First-principles data

| Compound | Space group | System | Method | Result |
|---|---|---|---|---|
| Ir7NiSnGe3 | Cm | - | N12 | theoretical electronic band gap 0.00 eV |
| LaPt3Sb | I4mm | neutral Sb interstitial (Sb_i), supercell of 25 atoms | optPBE-vdW | density of states within about 0.4 eV of the Fermi energy 0.480 states/eV per atom |
| Nb2VC2(001) slab | C2/m | 5.5 Å thick layer | r2SCAN+D3(BJ)-ATM+SOC | workfunction 3.26 eV |
| W2SeTe3 | P-6m2 | neutral Se vacancy (VSe), relative to the pure elements, supercell of 48 atoms | rVV10 | E_f 3.63 eV |